DFT results

Fe6PtAu in P4/mmm, +1.5% uniaxial strain along [110], other dimensions held; DFT (PBEsol); total magnetic moment per atom 2.0 Bohr magnetons per atom
TaCrC2 in P4/mmm, at 5 GPa; LAK; total magnetic moment per atom 0.6 Bohr magnetons per atom
Mn2OSe in P-4m2; HSEsol; total magnetic moment per atom 0.0 Bohr magnetons per atom
VO2 in Pnma, +1.8% shear strain between [100] and [001]; DFT (PBEsol); total magnetic moment per atom 0.3 Bohr magnetons per atom
antiperovskite Co3SnC in Pm-3m; r2SCAN meta-GGA; total magnetic moment per atom 0.6 Bohr magnetons per atom
VAlO3 in R-3, -4.5% biaxial strain in the (0001) plane; DFT (PBE); total magnetic moment per atom 0.2 Bohr magnetons per atom
W2MoReSe8 in P3m1, at 4 GPa; PBE+D3(BJ); total magnetic moment per atom 0.0 Bohr magnetons per atom
MnS in P63/mmc, at 5 GPa; DFT (PBE); total magnetic moment per atom 0.0 Bohr magnetons per atom
Li3V3NbO8 in C2/m, -1.5% biaxial strain in the (001) plane; DFT (PBE); total magnetic moment per atom 0.1 Bohr magnetons per atom
PtNi3 in Pmmm, +2.4% uniaxial strain along [010], other dimensions held; DFT (PBE); total magnetic moment per atom 0.6 Bohr magnetons per atom; vs experiment: unstrained Ni0.75Pt0.25 (alloy): saturation moment per atom = 0.44 μB
LaFeO2S in P4/mmm; LAK; total magnetic moment per atom 0.9 Bohr magnetons per atom
Hf2ZrCr2N5 in R3m, +1.5% biaxial strain in the (0001) plane, other dimensions held; TPSS; total magnetic moment per atom 0.5 Bohr magnetons per atom